According to r2SCAN+SOC, Hf2V2CN2 [No. 44] has a formation energy of -1.09 eV per atom.

According to r²SCAN, Na2LaO6I [No. 148] (+2% equibiaxial strain in (11-20), other strain components zero) has a static dielectric constant of 18.3.

According to r2SCAN+SOC, Mg2ScPd [No. 216] has a density of states within about 0.2 eV of the Fermi level of 0.772 states/eV per atom and a mean Fermi velocity of 3.823 10⁵ m/s.

At the PBEsol level, Li2CdSnS4 [I-42m] (+3% biaxial strain in the (001) plane, other dimensions held) (remark: without LO-TO splitting) shows a highest zone-center phonon frequency of 339 cm⁻¹.

At the PBEsol level, zinc monoselenide (+1.5% [110] uniaxial strain) shows an energy relative to the unstrained cell of 0.973 meV/atom and a uniaxial stress, positive in tension of 1.157 GPa.

According to r²SCAN, thallous hexafluorophosphate [No. 166] (+1.6% equibiaxial strain in (0001), other strain components zero) has an energy relative to the unstrained cell of 1.115 meV/atom and a mean in-plane stress, positive in tension of 0.710 GPa.

At the PBEsol level, TiIr4Al5 [No. 123] shows a bulk modulus of 198 GPa.

According to r²SCAN, Al3N2P [No. 44] (biaxially strained by -0.8% in the (001) plane) has a longest distance from Al to its first shell of neighbours of 1.947 Å and a strain normal to the (001) plane of 0.884 %.